{"formula": "ScGa2AlN4", "sg": "Pmm2, #25", "xc": "r2SCAN meta-GGA", "electron band mass [m_e]": 0.29}
{"formula": "Rb2SnBrI3", "sg": "I4mm, #107", "xc": "r2SCAN meta-GGA", "electron band mass [m_e]": 0.17}